DFT results

When a B_Si center in dimagnesium silicate (space group Cmc21) (on 1 of 6 sublattice sites) is calculated with PBEsol, the net μ_spin per cell is 1 Bohr magnetons and the highest spin magnetic moment among all atomic sites is 0.513 Bohr magnetons.